Simulation summary

formula  space group  functional  formation energy [eV/atom]
GeTa₂O₆  Cc  r2SCAN  -2.68
TaNbN2  P63mc  r2SCAN  -1.32
HfTa₂Nb₂W₁₂Os₂  R3̄m  r2SCAN  -0.17
CaHf₇S₁₂  C2/m  r2SCAN  -1.82
LuRh₂Cd₂  I4/mmm  r2SCAN  -0.50
CuHg₂BS₄  I4̄  r2SCAN  -0.31
Ti₉CdTlB₁₆  P3m1  r2SCAN  -0.97
ZrFeSn  F4̄3m  r2SCAN  -0.21
Cs10LaIr9O30  R-3m  r2SCAN  -1.33
TlSnNb2S4  P-3m1  PBEsol  -0.94
Mg₂WPt₉  P4/mmm  r2SCAN  -0.53
Zr₂Cu₃  I4/mmm  r2SCAN  -0.12
Cu₆Sn₂SiS₉  C2  r2SCAN+rVV10  -0.47
KTiON  Pbca  r2SCAN  -2.00
Lu4Ni3Si2PI  P-6m2  r2SCAN  -1.01
Mg₃Ni₃Al₂  P4/mmm  r2SCAN  -0.38
CdSiTe₃  I4̄2d  r2SCAN+rVV10  -0.23
TlCo₂PtO₆  Cmcm  r2SCAN  -1.00
W₈Fe₂Al  I4/mmm  r2SCAN  0.01
Tl₂Hf₅N₄  R3̄m  r2SCAN  -1.34
RbBaZrTaO₆  Cmcm  r2SCAN  -3.20
Mo₃OsPt₂  P2₁/m  r2SCAN  -0.28
PbCd₁₅Ge₁₆N₃₂  P1  r2SCANh  -0.08
BaSc2Se4  Pnma  r2SCAN+rVV10  -2.14
barium hexafluorophosphate  P4̄m2  HSE06+D3  -3.07
Bi16GeSi11O47(O2)  P1  HSE06  -1.94
Pd3Au3Zn2Al4  P4/mmm  r2SCAN  -0.54
Y3HO3ClF  P-3m1  r2SCAN+rVV10  -3.39
Fe₇N₂  C222₁  r2SCAN  0.01
NiGaSi  Pnma  r2SCAN  -0.30
CdIn₆SnTe₈Se₄  P1  r2SCAN+rVV10  -0.44
LiAgZnGeO4  Pc  HSE06  -1.50